Ti2ZrBaO7 (space group #74) by SevenNet-0 (machine-learned potential) => G_H 68.29 GPa, Young's modulus (Voigt–Reuss–Hill average) 179.2 GPa, ν (Hill average) 0.312, longitudinal acoustic velocity (polycrystalline average) 6.950 km s⁻¹, transverse sound velocity v_t of the polycrystalline aggregate 3.631 km s⁻¹, Debye temperature Θ_D from the average sound velocity 518.2 K